Calculated properties

* a single W adatom at an A step (with a square microfacet) of Rh(111): transition-state theory on PBEsol (remark: the same calculation in r2SCAN+rVV10 missed its lab check on barriers; the adatom is metastable, as it's lower once it enters or rearranges the surface; the prefactor is assumed, and may be tenfold off) per-path rate constant for interlayer exchange down the step at 25 °C 3.5e+08 s⁻¹, per-path rate constant for interlayer exchange down the step at 100 °C 2.2e+09 s⁻¹, per-path rate constant for interlayer exchange down the step at 250 °C 1.7e+10 s⁻¹, per-path rate constant for interlayer exchange down the step at 400 °C 5.3e+10 s⁻¹
* fluorinated monoclinic HfO2(-111), with 18.3 F per nm², one impact of a neutral 5 eV Cl atom, incident along the normal, aimed at a point 0.1 Å from the highest Hf atom, on a line that passes 0.54 Å from F 1.8 Å above the top and 0.10 Å from Hf at the top, slab at 0 K, depths below the host's highest atom, negative above it: r²SCAN molecular dynamics (remark: the total energy wasn't well conserved; one trajectory, not a mean) instantaneous projectile kinetic energy (t = 104.8 fs) 0.53 eV, instantaneous projectile kinetic energy (t = 140.8 fs) 0.50 eV, instantaneous projectile kinetic energy (t = 249.6 fs) 0.63 eV, instantaneous projectile kinetic energy (t = 363.6 fs) 0.47 eV, instantaneous projectile kinetic energy (t = 441.6 fs) 0.44 eV, instantaneous projectile kinetic energy (t = 567.6 fs) 0.39 eV
* diamond cubic elemental silicon, substitutional Ge impurity adjacent to N at an interstitial site, net spin moment: 1 μB for charge 0, 0 μB for charge -1, metastable defect configuration for charge -1: hybrid DFT (HSE06) ΔQ (0/-1) 2.53 amu^½ Å, ΔR_max between charge states 0 and -1 0.29 angstrom
* SiH3CH3 on nickel-terminated δ-Ni2Si(100) (axes b < a < c) with a pre-existing PF3 coverage of 2.9 per nm², lateral cell area: 1.05 nm²: RPBE//rev-vdW-DF2 (remark: the same calculation in rev-vdW-DF2 missed its lab check on clean surfaces; it may split as it lands) E_ad (negative = bound) -0.86 eV, ΔΔE_ads vs. clean surface (positive = weaker binding) 0.19 eV
* bulk BaF2 (Fm-3m), etch reaction BaF2(s) + 2 pyridine(g) → BaF2(py)2(g) (py = pyridine): rev-vdW-DF2//r²SCAN+rVV10 (remark: only r2SCAN+rVV10 has a lab check's verdict) overall energy of reaction per atom etched 2.35 eV
* trigonal HfS2 (hafnium disulphide) (P-3m1), 1T phase, [10-10] uniaxial tensile loading, remaining stresses relaxed to zero: r²SCAN+rVV10 (remark: past the first instability in r2SCAN+rVV10) transverse strain perpendicular to the loading direction and to [-12-10] at 15% tensile strain -4.2 %, transverse strain perpendicular to the loading direction and to [-12-10] at 17.5% tensile strain -5.1 %, transverse strain perpendicular to the loading direction and to [-12-10] at 20% tensile strain -5.9 %, transverse strain perpendicular to the loading direction and to [-12-10] at 22.5% tensile strain -6.7 %, transverse strain perpendicular to the loading direction and to [-12-10] at 25% tensile strain -7.5 %, transverse strain perpendicular to the loading direction and to [-12-10] at 27.5% tensile strain -8.4 %
* θ-aluminium oxide, N on the O site adjacent to Si on the Al site, lowest-energy configuration for each charge state: hybrid DFT (HSE06) (remark: the pair may not be bound; not checked against measurements) hydrostatic strain-induced shift in formation energy for charge state q = +2 at ΔV/V = -1.5%, with E_F at the valence band maximum 49 meV, hydrostatic strain-induced shift in formation energy for charge state q = +2 at ΔV/V = +1.5%, with E_F at the valence band maximum -50 meV, formation energy at -2% (001) biaxial strain relative to the unstrained crystal, charge state +2, Fermi level at the valence band maximum 445 meV, formation energy at +2% (001) biaxial strain relative to the unstrained crystal, charge state +2, Fermi level at the valence band maximum -439 meV, formation energy relative to the unstrained crystal at -1% strain under [100] uniaxial stress, charge +2, Fermi energy at the valence band edge 133 meV, formation energy relative to the unstrained crystal at +1% strain under [100] uniaxial stress, charge +2, Fermi energy at the valence band edge -134 meV
* amorphous oxide with a metal composition of In:Ga:Zn = 5:1:6, O atom (bonded to 1 Ga and 3 Zn; 3.06 Å from the defect) at an O vacancy with one H 2.7 Å away (charge -1; as H on metal; the missing O was bonded to 1 In, 1 Ga and 1 Zn; the metals nearest to the vacant site are Ga at 1.6 Å, Zn at 1.7 Å, In at 2.3 Å, Zn at 3.2 Å and Zn at 3.7 Å): DFT (r2SCAN) (remark: such values missed their lab check; a learned potential made the glass; it may ionize in a larger cell; metals trap two of the electrons, and in HSE06 such forms are almost never as stable as charge +1) ¹⁷O quadrupolar coupling constant C_Q -1.77 MHz, EFG asymmetry parameter η 0.71